Computed values

compound, system, functional, remark, result
amorphous In-Ga-Zn oxide (In:Ga:Zn = 4:1:1), "O atom (bonded to 2 In and 2 Ga at 1.90 to 2.51 Å), defect-free, quenched sample 3", HSE06 on r²SCAN geometries, such values missed their lab check; a learned potential made the glass, oxygen-17 quadrupolar coupling C_Q 3.86 MHz
amorphous InGaZnO4, "O atom (neighbours Ga at 1.93 Å (which has 4 O), Zn at 2.01 Å (5 O), Zn at 2.06 Å (4 O), In at 2.23 Å (6 O); 3.59 Å from the defect) at an O vacancy (charge +2; the missing O was bonded to 1 In and 3 Zn; nearest metals Zn at 2.0 Å, In at 2.2 Å, Zn at 2.4 Å, Zn at 2.7 Å and Zn at 3.3 Å)", DFT-r2SCAN, such values missed their lab check; a learned potential made the glass; includes a lasting rearrangement of the glass, oxygen-17 quadrupolar coupling C_Q -2.56 MHz; quadrupole asymmetry parameter η 0.85
amorphous indium-zinc oxide (1:5 In:Zn), "O atom (bonded to 4 Zn at 1.89 to 2.02 Å), defect-free, quenched sample 2", HSE06 on r²SCAN geometries, such values missed their lab check; a learned potential made the glass, oxygen-17 quadrupolar coupling C_Q -1.52 MHz
amorphous In-Ga-Zn-O (In:Ga:Zn = 1:2:1), "O atom (bonded to 1 In, 2 Ga and 1 Zn at 1.85 to 2.44 Å), defect-free, quenched sample 1", r²SCAN with semicore states, "such values missed their lab check; a learned potential made the glass; the sign means little, as η is near 1", oxygen-17 quadrupolar coupling C_Q -3.30 MHz